Computed values

Q: What does revPBE give for TiAl2 (Cmmm) (remark: doubtful: it includes the strain energy of another functional's geometry)?
A: The formation enthalpy is -0.43 eV atom⁻¹.

Q: What does HSE03 give for AlB3Ga2N6 (Cm, #8)?
A: The calculated minimum vertical band gap is 4.844 eV.

Task: estimate the PBE result for S_{N} (next to 1 Hf and 5 Zr) in C2HfN2Zr3 (Cm, #8) (25% S doping).
Answer: near-Fermi-level density of states (DOS, window half-width ≈ 0.4 eV) 0.302 states/eV per atom

Q: What does PBE give for Sn_{Ga} in indium gallium aluminum phosphide (InGaAlP3) (P3m1, #156) (1/4 substitution) (remark: doubtful)?
A: The calculated maximum gap around the Fermi energy is 0.667 eV.

Q: What does PBEsol give for a neutral Cu-on-Cr antisite in CuCrHfSe4 (P2/m) (28-atom cell)?
A: The average displacement of first-nearest-neighbor atoms away from the defect site is 0.034 Å and the largest host-atom relaxation distance is 0.268 Å.

Q: What does WC give for Pb4SeS3 (Pm-3m)?
A: The Debye temperature from elastic constants is 227.5 K.

Q: What does BLYP give for the (010) surface of Bi3SbS2Te4 (Cm) (4.2 Å film) (remark: doubtful: it includes the strain energy of another functional's geometry)?
A: The surface energy is 0.06 J/m².

Task: estimate the PBE result for Zn substituting for Al in AlB2P3 (P3m1) (1 in 4).
Answer: lattice parameter a 3.377 Å, lattice constant c 8.704 Å, ⟨d⟩ from the doped site to its 4 NNs 2.280 Å and relative change in volume per atom -1.573 %